Task: estimate the DFT-r2SCAN result for PbGe(PO4)2(100) (C2/c) (terminated by a half layer of Pb, with O beneath).
Answer: onset of empty surface states below the bulk CB edge 0.29 eV and directionally averaged tensile surface stress -0.3 N/m

Task: estimate the DFT-r2SCAN result for Ag2B2SeS3(20-1) (C2) (terminated by a half layer of Se, with B beneath).
Answer: onset of empty surface states below the bulk CB edge 0.30 eV and directionally averaged tensile surface stress 1.1 N/m